Simulation summary

Formula & Symmetry & Case & Theory & Theoretical widest DOS gap near the Fermi level E_F [eV] & Theoretical HOMO-LUMO energy gap ΔE_HL [eV] \\
\hline
tetragonal SiS2 & I-42d & V substituting for Si, 1 in 8 & mBEEF & 0.957 & 0.957 \\